Simulation summary

## N₂O* → N₂* + O* on EtCp-precovered Ir(111) (1.9 EtCp/nm²), A = 1.61 nm²
harmonic transition-state theory on r²SCAN+rVV10//rev-vdW-DF2 results
remark: the same calculation in rev-vdW-DF2 missed its lab check on clean surfaces' barriers; no saddle was found on the path
log10 of the forward rate constant in s⁻¹ (200 °C): 13.0
log10 of the forward rate constant in s⁻¹ (300 °C): 13.1
log10 of the forward rate constant in s⁻¹ (400 °C): 13.1
log10 of the backward rate constant in s⁻¹ (300 °C, per site at unit coverages): -5.7
log10 of the reaction probability per collision from the gas (300 °C, if the layer doesn't block it): 0.0